At the DFT-PBEsol level, HgIn intermetallic in R-3m (-0.75% biaxial strain in the (0001) plane) shows a D(E) averaged from about 0.2 eV below to about 0.2 eV above E$_F$ of 0.441 states/eV per atom and an average electron speed at the Fermi level of 12.03 10⁵ m/s.
At the SCAN level, MoGeO4 in Cmmm shows a D(E) averaged from about 0.2 eV below to about 0.2 eV above E$_F$ of 0.363 states/eV per atom.
At the DFT (LDA) level, WV3Si2Ge2 in Pm (+4.5% shear strain between [010] and [100]) shows a D(E) averaged from about 0.2 eV below to about 0.2 eV above E$_F$ of 0.629 states/eV per atom.
According to PBE+rVV10L, La$_3$Pb intermetallic in Pm-3m has a D(E) averaged from about 0.2 eV below to about 0.2 eV above E$_F$ of 1.425 states/eV per atom.
According to DFT-PBE, PbHgSeTe in R3m has a D(E) averaged from about 0.2 eV below to about 0.2 eV above E$_F$ of 0.255 states/eV per atom and an average electron speed at the Fermi level of 5.836 10⁵ m/s.
According to vdW-DF2, IrRhCo$_2$ intermetallic in R-3m has a D(E) averaged from about 0.2 eV below to about 0.2 eV above E$_F$ of 1.584 states/eV per atom, an average electron speed at the Fermi level of 3.102 10⁵ m/s, a spin polarisation near the Fermi level of -32.86 % and a maximum atom-resolved spin moment of 1.878 Bohr magnetons.
At the SCAN level, RuFe$_2$Ni intermetallic in P4/mmm shows a D(E) averaged from about 0.2 eV below to about 0.2 eV above E$_F$ of 1.303 states/eV per atom, an average electron speed at the Fermi level of 2.082 10⁵ m/s, a spin polarisation near the Fermi level of -12.17 % and a maximum atom-resolved spin moment of 2.947 Bohr magnetons.
At the PW91 level, the manganese platinum nickel antimonide Mn$_3$PtNi$_2$Sb$_3$ in P3m1 shows a D(E) averaged from about 0.2 eV below to about 0.2 eV above E$_F$ of 0.249 states/eV per atom, a spin polarisation near the Fermi level of 86.79 % and a maximum atom-resolved spin moment of 4.083 Bohr magnetons.
At the DFT-r2SCAN level, FeB-type HfSi shows a D(E) averaged from about 0.2 eV below to about 0.2 eV above E$_F$ of 0.210 states/eV per atom.
According to PBE+D3(BJ), the niobium vanadium selenide NbVSe$_4$ in P-6m2 (on the lattice of NbVS4) has a D(E) averaged from about 0.2 eV below to about 0.2 eV above E$_F$ of 0.657 states/eV per atom, a spin polarisation near the Fermi level of -18.63 % and a maximum atom-resolved spin moment of 0.718 Bohr magnetons.
According to DFT (LDA), HfV2TiSi4 in Pmm2 (at 10 GPa) has a D(E) averaged from about 0.2 eV below to about 0.2 eV above E$_F$ of 0.614 states/eV per atom.
At the DFT (LDA) level, Ag in R-3m (+3% uniaxial strain along [1-100], other dimensions held) shows a D(E) averaged from about 0.2 eV below to about 0.2 eV above E$_F$ of 0.286 states/eV per atom, an average electron speed at the Fermi level of 13.13 10⁵ m/s and an applied uniaxial stress (σ > 0 for tension) of 5.019 GPa.